PBEsol ΔSCF on r2SCAN+rVV10 geometries predicts that a surface Cu atom (bonded to 9 Cu, and to Cl of the adsorbate; level with the adsorbate-free surface's top heavy atom; one of 4 alike) beside reacted POCl3 (split into Cl2OP (on Cu) and Cl (on Cu)) on pristine Cu(111) (adsorbed at a surface density of 1.14 × 10¹⁴ per cm²) (remark: its lab check passed, but had no case like this; other products may be lower) has a core-level Cu 2p3/2 binding energy (from the Fermi level, calibrated to one measured line) of 932.60 eV and a core-level Cu 2p3/2 binding-energy shift (relative to the substrate's own line) of -0.21 eV.